bulk diffusion of Fe in fcc Al / r²SCAN (remark: this method missed its lab check) / migration barrier of the pair of substitutional Fe and a vacancy on Al sites: 1.33 eV / migration barrier of the Fe interstitial or interstitialcy: 1.20 eV